Calculated properties

crystal	symmetry	theory	formation energy [eV per atom]
NaCrP$_{2}$S$_{6}$	Fdd2	r2SCAN meta-GGA	-0.72
FeTaO$_{4}$	I4$_{1}$md	r²SCAN+U	-2.57
ZnAlPO	P1	r²SCAN+rVV10	-1.49
Ru2VO6	P21/c	r²SCAN+U	-1.67